[r2SCAN+rVV10] K2NiH5 (P4/mmm): formation energy = -0.26 eV atom⁻¹
[r2SCAN] Cd2Nb2O7 (Ima2): net magnetization = 0.00 μ_B/atom
[r2SCAN] NaPF6 (Fm-3m): electronic contribution to the dielectric constant = 1.66
[r2SCAN] demicheleite-(I) (BiSI) (Pnma): electron DOS mass = 1.15 m_0, lightest-direction me* (r2SCAN) = 0.25 m_0, m*e along the heaviest axis = 1.22 m_0, CB to CB+1 separation ΔE at the CBM k-point = 0.12 eV, hole density-of-states effective mass = 3.47 m_0, hole effective mass in the lightest direction = 0.76 m_0
[the Bethe-Salpeter equation (on r2SCAN's bands)] AgAuO2 (P21/c): Bethe-Salpeter binding energy Eb of the first singlet exciton = 0.169 eV, energy offset ΔE of the lowest optically bright exciton from the lowest singlet state = 41 meV, energy of the first non-dark singlet exciton relative to the lowest singlet = 41 meV, total oscillator strength f_tot of the first bright exciton = 0.32 per nm³, oscillator strength of the first bright exciton along its strongest polarization direction = 1.0 per nm³, singlet–triplet exchange splitting of the lowest exciton = 96.1 meV
[r2SCAN+rVV10] Na2GeSeCl2 (P21/m): net magnetization = 0.00 μ_B/atom
[r2SCAN] Zr2Re (I4/mmm): highest magnetic moment on any atom = 0.27 Bohr magnetons, magnetisation μ0M = 0.00 T, magnitude of the spin polarization at the Fermi level = 0.0 %, energy of the lowest non-ferromagnetic order relative to the ferromagnetic state = -33 meV per magnetic atom
[at 0 K, r2SCAN] BaPbCl4 (Pmc21): largest linear electro-optic coefficient at constant strain = 14.34 pm/V, clamped (n³r)_max = 100.2 pm/V, highest ratio of constant-strain n³r to relative permittivity along the field = 6.42 pm/V